Crystal & Space group & System & Method & Remark & net magnetic moment μ [μ_B/atom] \\
\hline
Co7Sn & Fm-3m & on the lattice of Pd7Sn & SCAN & - & 1.5 \\
Mo3VTe8 & Pmm2 & - & DFT (LDA) & - & 0.0 \\
Zn3Pt12Cr & P4/mmm & -1.5% biaxial strain in the (001) plane & r2SCAN+rVV10 & - & 0.2 \\
Ni2PtCo3 & P2/m & +2.25% uniaxial strain along [010], other dimensions held & DFT-PBEsol & - & 1.1 \\
Mn3BaO4 & Cmmm & - & DFT-PBEsol & - & 1.3 \\
TaNi2LuO6 & R3 & - & DFT-HSE06 & - & 0.0 \\
Pd2MnTa & I4/mmm & - & DFT-PBEsol & not the ground state & 0.7 \\
IrCuBr6 & C2/m & - & optPBE-vdW & - & 0.1 \\
Ni4PtPd2Fe & Pmmm & - & DFT-r2SCAN & - & 0.9 \\
Sc3Ag3VTe8 & R-3m & at 3 GPa & DFT-HSE06 & - & 0.1 \\
RuSrS3 & Pnma & - & DFT-PBEsol & - & 0.1 \\
IrFe4Ti5 & P4/mmm & - & LDA+SOC & - & 0.1 \\